Computed values

According to DFT-r2SCAN, La2Y6Sc in #187 has an on-site magnetic moment m_La of 0.20 μ_B and an on-site magnetic moment m_Sc of -0.42 μ_B.